DFT results

## Ba<sub>2</sub>O<sub>6</sub>ScSn [#225]
LAK results
density of states within about 0.2 eV of the Fermi level: 0.761 states/eV per atom

## CdMgPd<sub>3</sub>Si [#160]
r2SCAN results
density: 8.287 g/cm³
mean distance to the nearest neighbour: 2.567 Å
mean distance from Mg to its 16 nearest neighbours: 3.073 Å
mean distance from Cd to its 16 nearest neighbours: 3.074 Å